First-principles data

HSE06 at r2SCAN's lattice run on c-silicon, oxygen interstitial defect next to substitutional indium, charge state +1, Cs symmetry (remark: the structure may be metastable in r2SCAN) finished: mean distance from O to 2 Si neighbours (for the defect's O, 64-site cell, one k-point) = 1.655 Å